Formula; Case; Theory; Remark; Minimum segregation energy over all sites, relative to a substitutional site in bulk IrAl (negative if bound) [eV]
P substituting for Ir at the Σ3 (112)[1-10] symmetric tilt grain boundary in CsCl-type IrAl; one solute atom per 0.88 nm²; DFT-PBEsol; not checked against measurements; -0.93